DFT results

Q: What does r2SCAN+rVV10 give for the etch step (*N)2(*NH)SiF + ClF3(g) → (*N)2SiF2 + *NH(ClF2) (ClF3 breaking the Si-N back bond (to *NH)) on Si3N4(0001) (β phase) covered by NH2 at 6.0 per nm² and NH at 6.0 per nm² (lateral cell area of 1.50 nm²) (remark: not checked against measurements)?
A: The reaction energy relative to the separated reactants is 1.40 eV.

Q: What does RPBE//r2SCAN+rVV10 give for the reaction SiH3(g) + Cl* → SiH3Cl(g) (abstraction by a radical) at a surface Si atom that is rebonded to a step on Cl-covered Si(001)-2×1 with rebonded SB steps (4.73 nm² slab cell) (remark: not checked against measurements)?
A: The energy of the separated products relative to the separated reactants is -0.66 eV, the energy of reaction from isolated reactants to adsorbed products, before any product desorbs is -0.46 eV and the energy of desorption of the gaseous product is -0.20 eV.

Task: estimate the GGA-PBEsol result for hcp Ru asymmetric 70° GB (10 -6 -4 1)/(8 -6 -2 -9) with interstitial H (site 36 of 112, sorted from most to least stable with an ML potential, 0.99 solute atoms nm⁻²) (remark: not checked against measurements).
Answer: segregation energy relative to the most stable bulk Ru site (negative = bound) -0.01 eV

Task: estimate the r2SCAN+rVV10 result for H adsorbed on clean Al(110), coverage 13.3 nm⁻² (lateral cell area of 0.90 nm²) (remark: a rebuilt layer, which a real surface needn't reach; from a provisional projection).
Answer: ⟨ICOHP⟩ of H–Al bonds, added H bound to 2 Al -3.08 eV and mean ICOBI per H–Al bond, added H with 2 Al neighbors 0.41